r²SCAN-D4/SMD//B3LYP-D4 with no outer waters gives the aqueous conversion of [Cu(NH3)(OH)(H2O)3]⁺ (square pyramidal, doublet) to [Cu(NH3)(OH)(H2O)4]⁺ (octahedral, doublet) (equation balanced using liquid H2O) (remark: not checked against measurements) a ΔG⦵ at 25 °C of 8.3 kJ/mol.

ωB97M-V/SMD//B3LYP-D4 with no outer waters gives the aqueous conversion of [CoF(OH)(H2O)4] (octahedral, quartet) to [CoF(OH)(H2O)3] (trigonal bipyramidal, quartet) (balanced by liquid water) (remark: not checked against measurements) a ΔG⦵ at 25 °C of -0.3 kJ/mol.

PBE0-D3(BJ)/SMD//B3LYP-D4 with no outer waters predicts that the aqueous conversion of [W(OH)5(H2O)]⁻ (distorted octahedral, triplet) to [W(OH)5]⁻ (trigonal bipyramidal, triplet) (equation balanced using liquid H2O) (remark: not checked against measurements) has a ΔG⦵ at 25 °C of -10.6 kJ/mol.

LC-ωPBE-D3(BJ)/SMD//B3LYP-D4 with no outer waters gives the aqueous conversion of [BiF2(H2O)5]⁺ (distorted pentagonal bipyramidal, singlet) to [BiF2(H2O)4]⁺ (octahedral, singlet) (balanced by liquid water) (remark: not checked against measurements) a ΔG⦵ at 25 °C of -2.8 kJ/mol.